Within rev-vdW-DF2//r2SCAN+rVV10, the reaction N-H* + MoO2Cl2 → N-MoO2Cl* + HCl at a full inhibitor layer of aniline (bound by aniline + NH2* → C6H6N* + NH3; 3.8 per nm²), less one molecule per cell, on aminated monoclinic HfO2(001), with 3.8 bridging NH2 and 3.8 bridging OH per nm² (1.06 nm² cell) (remark: not checked against measurements; the slab has a lower form) is found to have a reaction energy from the separated reactants to the adsorbed products of -0.69 eV and a reaction energy from the separated reactants to the separated products of -0.13 eV.